Simulation summary

Fe3Ni2(0001) slab in R-3m, 8.2 Å slab | EAM (force field) | surface energy: 2.0 J/m2
HfGeTe4(110) slab in Cmc2_1, 3.8 Å slab | PBEsol | surface energy: 0.5 J/m2
ReSTe in F-43m, (001) surface, 5.1 Å film | LDA (remark: doubtful: it includes the strain energy of another functional's geometry) | surface energy: 0.8 J/m2
NiCo2SiGe(11-20) slab in P3m1, 7.6 Å slab | PBEsol | surface energy: 2.0 J/m2
RhCo(010) slab in Amm2, 3.7 Å slab | r²SCAN (remark: doubtful: it includes the strain energy of another functional's geometry) | surface energy: 2.2 J/m2
Al2AsSb(11-20) slab in R3m, 12.6 Å slab | PBE (remark: doubtful: it includes the strain energy of another functional's geometry) | surface energy: 0.5 J/m2
GaAlO3(11-20) slab in R3c, 4.9 Å slab | vdW-DF (remark: doubtful: it includes the strain energy of another functional's geometry) | surface energy: 1.6 J/m2
Pd2Pt4Ge3 in Amm2, (010) surface, 17.4 Å film | PET-MAD-S 1.6 (machine-learned potential) | surface energy: 1.4 J/m2
Pb2SSe(11-20) slab in R-3m, 4.3 Å slab | SevenNet-0 (machine-learned potential) | surface energy: 0.2 J/m2
Ag2CoSn in F-43m, (110) surface, 9.0 Å film | PBEsol | surface energy: 1.0 J/m2
Ti2N2O in Cc, (010) surface, 5.2 Å film | PBE | surface energy: 1.2 J/m2
Mn2FeGe(100) slab in Ama2, 8.3 Å slab | PET-OMat-S (machine-learned potential) | surface energy: 1.6 J/m2
B2 RhAl(110) slab, 10.6 Å slab | LDA (remark: doubtful: it includes the strain energy of another functional's geometry) | surface energy: 2.3 J/m2
Co2Cu3(001) slab in Immm, 6.1 Å slab | MEAM (force field) | surface energy: 1.5 J/m2
HfZrC2(10-10) slab in R-3m, 5.7 Å slab | PBE (remark: doubtful: it includes the strain energy of another functional's geometry) | surface energy: 3.8 J/m2
FeTeS in P21/c, (010) surface, 8.9 Å film | LDA (remark: doubtful: it includes the strain energy of another functional's geometry) | surface energy: 0.7 J/m2
low cristobalite (SiO2), (001)-oriented surface, 8.8 Å slab | PBEsol | surface energy: 2.1 J/m2; vs expt.: SiO2 (phase not stated): mean surface energy 0.3 J/m²
Hf2TiN3(001) slab in Immm, 9.4 Å slab | PET-MAD-S 1.6 (machine-learned potential) | surface energy: 3.0 J/m2
pyrite-type ZnSe2 in Pa-3, (110) surface, 8.8 Å film | PBEsol | surface energy: 0.4 J/m2
ZrN(10-10) slab in P6_3/mmc, 11.0 Å slab | r²SCAN (remark: doubtful: it includes the strain energy of another functional's geometry) | surface energy: 2.2 J/m2
half-Heusler YPtSb(110) slab, 9.2 Å slab | PBE | surface energy: 1.1 J/m2
3C-Ag(001) slab, 10.1 Å slab | SCC-DFTB (tight binding) | surface energy: 1.2 J/m2; vs expt.: Ag (Fm-3m): mean surface energy 1.14 J/m² (crystal-vapor)
orthorhombic InS(001) slab in Pnnm, 3.9 Å slab | PBEsol | surface energy: 0.2 J/m2
α-CdSO4(100) slab, 6.5 Å slab | r²SCAN | surface energy: 0.5 J/m2
Pt2GeSi(010) slab in P2_1/m, 7.4 Å slab | PBEsol (remark: doubtful: it includes the strain energy of another functional's geometry) | surface energy: 1.6 J/m2
TiMoSi2 in P21/m, (100) surface, 9.7 Å film | PET-OMAD-S (machine-learned potential) | surface energy: 1.9 J/m2
TiVO4 in Cmmm, (100) surface, 6.4 Å film | PBE (remark: doubtful: it includes the strain energy of another functional's geometry) | surface energy: 0.2 J/m2
Heusler Ni2MnSn in Fm-3m, (110) surface, 4.2 Å film | PBEsol | surface energy: 1.5 J/m2
HfTiO4(001) slab in P2/c, 10.3 Å slab | RPBE (remark: doubtful: it includes the strain energy of another functional's geometry) | surface energy: 0.9 J/m2
L12 TiCo3 in Pm-3m, (111) surface, 8.2 Å film | PBEsol | surface energy: 2.6 J/m2
WN(10-10) slab in P6_3mc, 5.0 Å slab | r²SCAN (remark: doubtful: the cells may differ in a second way, such as a distortion that only some of them made, so their differences needn't come from the stated change) | surface energy: 1.1 J/m2
SrIn2Al2(100) slab in Imm2, 9.4 Å slab | r2SCAN+rVV10 (remark: doubtful: it includes the strain energy of another functional's geometry) | surface energy: 0.8 J/m2